alpha-gallium nitride, Mn–S complex (Mn_{Ga}–S_{N}), lowest-energy configuration for each charge state / HSE (remark: not checked against measurements) / change in defect formation energy at -1.5% volumetric strain under hydrostatic deformation, charge state 0: 292 meV / change in defect formation energy at +1.5% volumetric strain under hydrostatic deformation, charge state 0: -286 meV / strain-induced shift in formation energy under -2% in-plane biaxial strain on (001), charge state q = 0: 555 meV / strain-induced shift in formation energy under +2% in-plane biaxial strain on (001), charge state q = 0: -566 meV / ΔE_form (-1% strain, uniaxial stress ∥ [100], q = 0, most stable orientation): 86 meV / ΔE_form (+1% strain, uniaxial stress ∥ [100], q = 0, most stable orientation): -112 meV
m-hafnia, Ba–W complex (Ba_{Hf}–W_{Hf}), lowest-energy configuration for each charge state / HSE (remark: the supercell may bias an open shell's anisotropy; not checked against measurements) / formation energy change ΔE_form at the VBM for defect charge -2 and a -1.5% hydrostatic change in cell volume: 382 meV / formation energy change ΔE_form at the VBM for defect charge -2 and a +1.5% hydrostatic change in cell volume: -358 meV / E_form(ε_biax = +2%) − E_form(ε_biax = 0), (001) plane, q = -2, E_F = E_V: -706 meV / formation energy change ΔE_form at the VBM for defect charge -2 (uniaxial stress ∥ [100], -1% strain): 178 meV / formation energy change ΔE_form at the VBM for defect charge -2 (uniaxial stress ∥ [100], +1% strain): -188 meV
4H-silicon carbide, O–Sc complex (O_{C}–Sc_{Si}), lowest-energy configuration for each charge state / HSE (remark: not checked against measurements) / formation energy change ΔE_form at the VBM for defect charge +1 and a -1.5% hydrostatic change in cell volume: 136 meV / formation energy change ΔE_form at the VBM for defect charge +1 and a +1.5% hydrostatic change in cell volume: -134 meV / E_form(ε_biax = -2%) − E_form(ε_biax = 0), (001) plane, q = +1, E_F = E_V: 524 meV / E_form(ε_biax = +2%) − E_form(ε_biax = 0), (001) plane, q = +1, E_F = E_V: -384 meV / ΔE_form (-1% strain, uniaxial stress ∥ [100], q = +1, E_F at VBM, most stable orientation): 113 meV / ΔE_form (+1% strain, uniaxial stress ∥ [100], q = +1, E_F at VBM, most stable orientation): -78 meV
zinc-blende GaAs [F-43m], As on Ga's site next to Se on As's site, in its lowest form at each charge / HSE / formation energy change ΔE_form at the VBM for defect charge +1 and a -1.5% hydrostatic change in cell volume: 77 meV / formation energy change ΔE_form at the VBM for defect charge +1 and a +1.5% hydrostatic change in cell volume: -76 meV / strain-induced change in formation energy of the defect in charge state +1 with the Fermi level at the valence band maximum, most favourable orientation, (001) biaxial strain of -2%: 173 meV / strain-induced change in formation energy of the defect in charge state +1 with the Fermi level at the valence band maximum, most favourable orientation, (001) biaxial strain of +2%: 0 meV / ΔE_form (-1% strain, uniaxial stress ∥ [110], q = +1, E_F at VBM, most stable orientation): 39 meV / ΔE_form (+1% strain, uniaxial stress ∥ [110], q = +1, E_F at VBM, most stable orientation): -48 meV
sinoite (disilicon dinitride oxide), N–vacancy complex (N_{O}–V_{O}), lowest-energy configuration for each charge state / HSE (remark: not checked against measurements) / formation energy change ΔE_form at the VBM for defect charge +1 and a -1.5% hydrostatic change in cell volume: 100 meV / formation energy change ΔE_form at the VBM for defect charge +1 and a +1.5% hydrostatic change in cell volume: -126 meV / E_form(ε_biax = -2%) − E_form(ε_biax = 0), (001) plane, q = +1, E_F = E_V: 161 meV / E_form(ε_biax = +2%) − E_form(ε_biax = 0), (001) plane, q = +1, E_F = E_V: -452 meV / formation energy change ΔE_form at the VBM for defect charge +1 (uniaxial stress ∥ [100], -1% strain): 31 meV / formation energy change ΔE_form at the VBM for defect charge +1 (uniaxial stress ∥ [100], +1% strain): -54 meV
α-quartz silica [P3221], Mg–N complex (Mg_{Si}–N_{O}), lowest-energy configuration for each charge state / HSE (remark: the supercell may bias an open shell's anisotropy; depends on the cell's size; not checked against measurements) / formation energy change ΔE_form at the VBM for defect charge +1 and a -1.5% hydrostatic change in cell volume: -50 meV / formation energy change ΔE_form at the VBM for defect charge +1 and a +1.5% hydrostatic change in cell volume: 61 meV / E_form(ε_biax = -2%) − E_form(ε_biax = 0), (001) plane, q = +1, E_F = E_V: 10 meV / E_form(ε_biax = +2%) − E_form(ε_biax = 0), (001) plane, q = +1, E_F = E_V: 52 meV / ΔE_form (-1% strain, uniaxial stress ∥ [100], q = +1, E_F at VBM, most stable orientation): -7 meV / ΔE_form (+1% strain, uniaxial stress ∥ [100], q = +1, E_F at VBM, most stable orientation): 4 meV
bixbyite scandia, Zr–H complex (Zr_{Sc}–H_{i}), lowest-energy configuration for each charge state / HSE (remark: the pair may not be bound; not checked against measurements) / formation energy change ΔE_form at the VBM for defect charge +2 and a -1.5% hydrostatic change in cell volume: 87 meV / formation energy change ΔE_form at the VBM for defect charge +2 and a +1.5% hydrostatic change in cell volume: -85 meV / strain-induced change in formation energy of the defect in charge state +2 with the Fermi level at the valence band maximum, most favourable orientation, (001) biaxial strain of -2%: 177 meV / strain-induced change in formation energy of the defect in charge state +2 with the Fermi level at the valence band maximum, most favourable orientation, (001) biaxial strain of +2%: 12 meV / ΔE_form (-1% strain, uniaxial stress ∥ [110], q = +2, E_F at VBM, most stable orientation): 26 meV / ΔE_form (+1% strain, uniaxial stress ∥ [110], q = +2, E_F at VBM, most stable orientation): -7 meV
bixbyite indium(III) oxide, Zr–F complex (Zr_{In}–F_{i}), lowest-energy configuration for each charge state / HSE (remark: not checked against measurements) / change in defect formation energy at -1.5% volumetric strain under hydrostatic deformation, charge state 0: 88 meV / change in defect formation energy at +1.5% volumetric strain under hydrostatic deformation, charge state 0: -85 meV / ΔE_f at -2% biaxial strain in the (001) plane, lowest-energy defect orientation, q = 0: 137 meV / ΔE_f at +2% biaxial strain in the (001) plane, lowest-energy defect orientation, q = 0: -104 meV / ΔE_form (-1% strain, uniaxial stress ∥ [110], q = 0, most stable orientation): -2 meV / ΔE_form (+1% strain, uniaxial stress ∥ [110], q = 0, most stable orientation): -42 meV
tetragonal hafnium silicate (HfSiO4) [I41/amd], B–F complex (B_{Si}–F_{O}), lowest-energy configuration for each charge state / HSE (remark: the pair may not be bound; not checked against measurements) / formation energy change ΔE_form at the VBM for defect charge -2 and a -1.5% hydrostatic change in cell volume: 3 meV / formation energy change ΔE_form at the VBM for defect charge -2 and a +1.5% hydrostatic change in cell volume: -26 meV / E_form(ε_biax = -2%) − E_form(ε_biax = 0), (001) plane, q = -2, E_F = E_V: -146 meV / E_form(ε_biax = +2%) − E_form(ε_biax = 0), (001) plane, q = -2, E_F = E_V: 47 meV / ΔE_form (-1% strain, uniaxial stress ∥ [100], q = -2, E_F at VBM, most stable orientation): -50 meV / ΔE_form (+1% strain, uniaxial stress ∥ [100], q = -2, E_F at VBM, most stable orientation): -4 meV
CuAu-I ordered InGaAs2 [P-4m2], Ni on Ga's site, an ordered alloy, in its lowest form at each charge / HSE (remark: not checked against measurements) / formation energy change ΔE_form at the VBM for defect charge -1 and a -1.5% hydrostatic change in cell volume: -31 meV / formation energy change ΔE_form at the VBM for defect charge -1 and a +1.5% hydrostatic change in cell volume: 28 meV / E_form(ε_biax = -2%) − E_form(ε_biax = 0), (001) plane, q = -1, E_F = E_V: -60 meV / E_form(ε_biax = +2%) − E_form(ε_biax = 0), (001) plane, q = -1, E_F = E_V: 5 meV / E_form(ε = -1%) − E_form(ε = 0), uniaxial σ ∥ [100] in tetragonal indexing, q = -1, E_F = E_V, lowest-energy orientation: -73 meV / E_form(ε = +1%) − E_form(ε = 0), uniaxial σ ∥ [100] in tetragonal indexing, q = -1, E_F = E_V, lowest-energy orientation: -44 meV
diamond cubic Si [Fd-3m], S on Si's site next to Te on Si's site, in its lowest form at each charge / HSE / formation energy change ΔE_form at the VBM for defect charge +2 and a -1.5% hydrostatic change in cell volume: 122 meV / formation energy change ΔE_form at the VBM for defect charge +2 and a +1.5% hydrostatic change in cell volume: -121 meV / strain-induced change in formation energy of the defect in charge state +2 with the Fermi level at the valence band maximum, most favourable orientation, (001) biaxial strain of -2%: 366 meV / strain-induced change in formation energy of the defect in charge state +2 with the Fermi level at the valence band maximum, most favourable orientation, (001) biaxial strain of +2%: 106 meV / ΔE_form (-1% strain, uniaxial stress ∥ [110], q = +2, E_F at VBM, most stable orientation): 142 meV / ΔE_form (+1% strain, uniaxial stress ∥ [110], q = +2, E_F at VBM, most stable orientation): -25 meV
alpha-aluminum oxide, La–Y complex (La_{Al}–Y_{Al}), lowest-energy configuration for each charge state / HSE (remark: the supercell may bias an open shell's anisotropy; not checked against measurements) / formation energy change ΔE_form at the VBM for defect charge +2 and a -1.5% hydrostatic change in cell volume: 752 meV / formation energy change ΔE_form at the VBM for defect charge +2 and a +1.5% hydrostatic change in cell volume: -740 meV / E_form(ε_biax = -2%) − E_form(ε_biax = 0), (001) plane, q = +2, E_F = E_V: 2137 meV / E_form(ε_biax = +2%) − E_form(ε_biax = 0), (001) plane, q = +2, E_F = E_V: -1613 meV / ΔE_form (-1% strain, uniaxial stress ∥ [100], q = +2, E_F at VBM, most stable orientation): 316 meV / ΔE_form (+1% strain, uniaxial stress ∥ [100], q = +2, E_F at VBM, most stable orientation): -321 meV